Simulation summary

Task: estimate the r²SCAN+rVV10 result for ZrV2SSe5 in P3m1, No. 156.
Answer: net spin moment 0.2 μB/atom

Task: estimate the TPSS result for antiperovskite Fe3PdN (biaxially strained by +1.5% in the (001) plane).
Answer: net spin moment 1.6 μB/atom

Q: What does DFT-r2SCAN give for Ca3CoO4F in I4/mcm, No. 140?
A: The net spin moment is 0.0 μB/atom.

Q: What does DFT-PBEsol give for CrSb (chromium antimonide) in Pnma, No. 62 (P = 10 GPa)?
A: The net spin moment is 1.2 μB/atom.